Computed values

crystal & symmetry & functional & result \\
\hline
Bi20 Se3 & #164 & r2SCAN+D4 & shear elastic modulus 16 GPa; Young's modulus of elasticity 41 GPa \\
Ca3 O7 Sn2 (1 4 2) surface & #38 & r²SCAN & E$_{surf}$ 1.2 J m-2 \\
LiBaSrMg2AlN4 & P21/m & r²SCAN & magnetic moment per atom 0.0 μB/atom \\
Se3 Te1 W2 & #187 & DD-RSH-CAM with spin-orbit coupling & calculated band gap 0.9 eV \\